Crystal	System	Method	Remark	Result
AlCl3F* → AlCl3* + F* on the Al-terminated D0₂₃ ZrAl3(110) surface	-	rev-vdW-DF2	this method puts whole depositions too far uphill	ΔE of reaction with adsorbates at infinite separation -0.18 eV
reaction Cu(hfac)2* + H* → Cu(hfac)* + Hhfac* on Cu(111)	Hhfac: hexafluoroacetylacetone (enol), hfac: hexafluoroacetylacetonate	rev-vdW-DF2	this method puts whole depositions too far uphill	ΔE of reaction with adsorbates at infinite separation 0.15 eV
bare monoclinic HfO2(001)	etch step SF4(g) → F (on 1 Hf) + F (on 2 Hf) + SF2 (on 1 O), with the surface's Hf-O parted (SF4 breaking its S-F bond), 1.06 nm² cell	RPBE//r2SCAN+rVV10	not checked against measurements; the surface is metastable, as it has a lower form	energy of the product relative to the separated reactants -3.64 eV
reaction Ti(N(CH3)2)2Cl2* + Si* → Ti(N(CH3)2)2Cl* + SiCl* on Si/Ti-terminated C54-TiSi2(131) (axes a < b < c)	-	RPBE//rev-vdW-DF2	this method puts whole depositions too far uphill	ΔE of reaction with adsorbates at infinite separation -0.39 eV
hydroxylated (0001) surface of hexagonal La2O3 with 10.0 OH groups per nm²	reaction O-H* + O-ZrCl3* → (O)2ZrCl2* + HCl (later ligand exchange; following O-H* + ZrCl4 → O-ZrCl3* + HCl; the grafted Zr is bonded to one O and two OH of the surface), surface supercell of 1.20 nm²	rev-vdW-DF2//r2SCAN+rVV10	not checked against measurements	reaction energy to separated products at the most favourable site found 1.64 eV
clean bixbyite In2O3(111) surface	etch step *OH + *OH → *O + H2O(g) (H2O forming from OH and a neighbouring OH; once the site has reacted with 2 HF), in-plane cell area of 1.78 nm²	r2SCAN+rVV10	not checked against measurements; the initial surface may have a lower form; the product is barely a minimum	energy of reaction to the adsorbed products, before desorption 1.50 eV
cleavage of hydrogen from surface-bound CH3CHCH2, with CH3CHCH and H both staying adsorbed, on NiAl(100) terminated by aluminum	-	optB88-vdW//rev-vdW-DF2	not checked against measurements	ΔE of reaction with adsorbates at infinite separation 0.06 eV
surface reaction CH3CH2OH* → CH2CH2OH* + H* on the (111) face of rhodium at an initial methylcyclopentadienyl (MeCp) coverage of 1.9 nm⁻²	A = 1.57 nm²	RPBE//rev-vdW-DF2	not checked against measurements	ΔE of reaction with adsorbates at infinite separation 0.45 eV
reaction Al(CH3CH(CH2)CH3)2(iPr-amd)* → Al(CH3CH(CH2)CH3)(iPr-amd)* + CH3CH(CH2)CH3* on Al/Cu-terminated θ-CuAl2(101)	iPr-amd: N,N'-diisopropylacetamidinate	rev-vdW-DF2	this method puts whole depositions too far uphill	ΔE of reaction with adsorbates at infinite separation -0.63 eV
surface reaction CH3CH2OH_ads → CH2CH2OH_ads + H_ads on Mo(110) with 5.3 × 10¹⁴ cm⁻² of preadsorbed Br	A = 1.12 nm²	r2SCAN+rVV10//rev-vdW-DF2	not checked against measurements; the layer rearranges into a higher form than its reference, and a lower one may exist	ΔE of reaction with adsorbates at infinite separation -0.13 eV
LiF(100) slab	ligand transfer F* + HCOOH → HCOO* + HF, which hands HCOO to a top Li atom (originally bonded to 5 F), cell area 1.18 nm²	ωB97M-V//r2SCAN+rVV10	not checked against measurements; the ligand ends on another atom	reaction energy from the separated reactants to the separated products 0.58 eV
elementary step CH2C(O)CHC(CH)O* + O* → CHC(O)CHC(CH)O* + OH* on Ir(100)	-	r2SCAN+rVV10//rev-vdW-DF2	not checked against measurements	ΔE of reaction with adsorbates at infinite separation -0.16 eV
*SiIOCH3 decomposition to *CH3O + *SiI over the Si-terminated (021) facet of ZrSi2 (lattice constants c < a < b)	-	optB88-vdW//rev-vdW-DF2	not checked against measurements	ΔE of reaction with adsorbates at infinite separation -0.71 eV
the reaction Si3H8* → SiH3SiHSiH3* + H* on Ni/Si-terminated NiSi(111) precovered with 1.9 (Cp) per nm²	1.54 nm² cell	optB88-vdW//rev-vdW-DF2	not checked against measurements	ΔE of reaction with adsorbates at infinite separation -1.41 eV
otherwise hydrogen-covered (000-1) face of 4H-SiC	reaction F* + H* → HF(g) (recombinative desorption) at two neighbouring top atoms (C-F and C-H), simulation cell of area 0.98 nm²	HSE06-D3(BJ)//r2SCAN+rVV10	not checked against measurements	energy of reaction including desorption of the gaseous product 2.82 eV; reaction energy excluding product desorption 2.43 eV; desorption energy of the gas-phase product 0.40 eV
hydrogenated amorphous silicon carbide (a-SiC:H, 42 at.% H, Si40C44H60 cell)	reaction Si-CH3 + HBr → Si-Br + CH4 of one molecule with one Si-CH3 bond, a single bond of length 1.88 Å selected for low TS energy, target Si bound to 4 C, departing C bound to 3 H plus 1 Si at 106°, 108° and 120° from the bond	rev-vdW-DF2 on r2SCAN+rVV10 geometries	the same calculation in r2SCAN+rVV10 missed its lab check on reaction energies; the glass is a bond-switching model	reaction energy E_rxn (w.r.t. the isolated molecule and bare glass, by-product outgassed, negative if downhill) -1.23 eV
surface reaction CH3CHO_ads → CH3CO_ads + H_ads on single-crystal Pt(111)	-	RPBE//rev-vdW-DF2	not checked against measurements	ΔE of reaction with adsorbates at infinite separation -0.99 eV
ZrO2 in non-crystalline form	reaction Zr-O + CH3OH → Zr-OCH3 + H-O of one molecule with one Zr-O bond, one bond chosen as representative, 2.13 Å long, coordination 6 O at the attacked Zr and 3 Zr at the leaving O, angles to the bond at that O 110° and 143°	r2SCAN+rVV10	this method missed its lab check on reaction energies; a learned potential made the glass; other bonds change too; the search is unsure in glasses with a metal; the molecule splits at another bond first; the attacked bond doesn't fully break	reaction energy relative to the gas-phase molecule and the pristine glass (negative = exothermic) 2.08 eV
reaction Ru(hfac)2(CO)2* → Ru(hfac)(CO)2* + hfac* on Ru(0001)	hfac: hexafluoroacetylacetonate	RPBE//rev-vdW-DF2	this method puts whole depositions too far uphill	ΔE of reaction with adsorbates at infinite separation -1.43 eV
reaction H2* → 2 H* on Si-terminated NiSi2(111) precovered with 7.8 H per nm²	A = 1.15 nm²	r2SCAN+rVV10//rev-vdW-DF2	not checked against measurements	ΔE of reaction with adsorbates at infinite separation 0.06 eV
cleavage of hydrogen from surface-bound AlHI, with AlI and H both staying adsorbed, on Ni2Al3(10-11) terminated by aluminum	-	r2SCAN+rVV10//rev-vdW-DF2	this method puts whole depositions too far uphill	ΔE of reaction with adsorbates at infinite separation -0.21 eV
amorphous CaMgSi2O6	reaction Mg-O + NH3 → Mg-NH2 + H-O of one molecule with one Mg-O bond, lowest found in a search over such bonds	r2SCAN on r2SCAN+rVV10 geometries	the same calculation in r2SCAN+rVV10 missed its lab check on reaction energies; a learned potential made the glass; the search is unsure in glasses with a metal; the attacked bond doesn't fully break	reaction energy relative to the gas-phase molecule and the pristine glass (negative = exothermic) 0.47 eV
LaAlO3 in non-crystalline form	reaction La-O + HBr → La-Br + H-O of one molecule with one La-O bond, for one 2.36 Å bond chosen as representative, with 8 O around the La under attack and 4 La around the leaving O, at 106°, 106° and 112° to the bond	r2SCAN+rVV10	this method missed its lab check on reaction energies; a learned potential made the glass; other bonds change too; the search is unsure in glasses with a metal; the molecule falls apart with no barrier; the attacked bond doesn't fully break; includes a lasting rearrangement of the glass	reaction energy relative to the gas-phase molecule and the pristine glass (negative = exothermic) 0.82 eV
bond-breaking step that turns adsorbed CH3C(CH)O into adsorbed CH2C(CH)O plus hydrogen adatom on Al/Ru-terminated RuAl(110)	-	optB88-vdW//rev-vdW-DF2	not checked against measurements	ΔE of reaction with adsorbates at infinite separation 0.03 eV